Calculated properties

Calculations on neutral interstitial Ca in ordered Ba0.25Ca0.75Se in P6_3/mmc (48-atom cell, from the pure elements) with hybrid DFT (HSE06) (remark: doubtful: it includes the strain energy of another functional's geometry) yield an E_f of 3.50 eV. With DFT (r2SCAN), we obtain for Ga on the Ge site in Ru2ScGe2 in I4/mmm (10% Ga) a density of electronic states g(E) within roughly 0.4 eV on either side of the Fermi level of 0.534 states/eV per atom. With LAK, we obtain for Al3PtCa2 in R-3m a ΔHf of -0.67 eV/atom. Calculations on Ca2B2SiO7(100) in P-42_1m (7.1 Å film) with r²SCAN+D4 yield a calculated Eg^dir of 5.250 eV. Calculations on a neutral Co-on-Cl antisite defect (site 1 of 2) in CoSc7Cl12 in R-3 (40-atom cell, from the pure elements) with GAM (remark: doubtful: it includes the strain energy of another functional's geometry) yield an E_f of 5.61 eV. With rVV10, we obtain for an isolated sheet of ReZrS4 in C2/m (1 layer) a work function of 5.80 eV. Calculations on ordered CuGa0.5Al0.5S2 in I-42m with r²SCAN+D3(BJ) yield a calculated width of the largest electronic gap close to EF of 1.308 eV and a calculated energy gap between occupied and unoccupied states of 1.308 eV. Calculations on ordered CdS0.4Se0.4Te0.2 in Cm with hybrid DFT (HSE06) yield a V/N of 28.6 Å^3/atom. Calculations on Zr4AsSeS4 in Cm with r²SCAN+D3(BJ)-ATM (remark: doubtful: it includes the strain energy of another functional's geometry) yield a ΔHf of -1.72 eV/atom. With DFT (r2SCAN), we obtain for ilmenite CdSnO3 in R-3 a length of lattice vector a of 5.476 Å and a c of 15.02 Å. Measurements on it find a = 5.454, c = 14.968 Å (ilmenite). Calculations on the (100) surface of In5P2AsSb2 in Imm2 (8.7 Å film) with DFT (r2SCAN) yield a conduction band minimum below the vacuum level of 3.82 eV. With DFT (PBEsol), we obtain for a (110) slab of Al5NiCo2Ir2 (about 8 Å thick ({101} on the underlying tetragonal axes), with Si for the outermost Al) a density of electronic states g(E) within roughly 0.2 eV on either side of the Fermi level of 0.505 states/eV per atom.